DFT (r2SCAN) predicts that CsRhSeS (R3m) has an energy of mixing from CsRhSe2 and CsRhS2 in the R-3m structure of 5.122 meV/atom. hybrid DFT (HSE06) predicts that Cs2Rh2SeS3 (Cm) has an energy of mixing from CsRhSe2 and CsRhS2 in the R-3m structure of 7.232 meV/atom.